Calculated properties

Au10In3 [P63/m] | DFT-r2SCAN | Au 5d orbital occupancy per atom 9.7 | occupied Au 5d band center relative to the Fermi level -4.69 eV | In 5s orbital occupancy per atom 1.3 | occupied In 5s band center relative to the Fermi level -6.27 eV | In 5p orbital occupancy per atom 2.4 | occupied In 5p band center relative to the Fermi level -4.26 eV
Rb5KBr6 [C2/m] | r2SCAN+rVV10 | mean atoms-in-molecules (AIM) basin volume for Rb 29.5 Å³ | mean atoms-in-molecules (AIM) basin volume for K 22.9 Å³ | mean atoms-in-molecules (AIM) basin volume for Br 48.9 Å³
SrUO2N [I4/mcm] | DFT-r2SCAN | electron band mass 2.10 m_0
lithiotantite (LiTa3O8) | DFT-r2SCAN | K/G 1.70 | longitudinal sound velocity vL 5.12 km/s | shear wave velocity 2.94 km/s | Debye velocity 3.26 km/s | Debye temperature (ΘD) 431 K | theoretical minimum κL 1.2 W/(m·K)
Ti5TaRh4 [P4/mmm] | DFT-r2SCAN | Ti 3d orbital occupancy per atom 2.8 | occupied Ti 3d band center relative to the Fermi level -2.47 eV | Ta 5d orbital occupancy per atom 4.1 | occupied Ta 5d band center relative to the Fermi level -1.83 eV | Rh 4d orbital occupancy per atom 8.3 | occupied Rh 4d band center relative to the Fermi level -3.58 eV
Ca4Au3Bi [I4/mmm] | DFT-r2SCAN | C11 80.9 GPa | C12 39.4 GPa | C13 32.0 GPa | C33 86.3 GPa | C44 23.9 GPa | C66 28.2 GPa
ScCu8Ga3 [P3m1] | DFT-r2SCAN | Re(ε) at 633 nm -18 | imaginary part of the relative permittivity at 633 nm 24
TlSn2VF8 [P-1] | r2SCAN+U | V/N 16.4 A^3/atom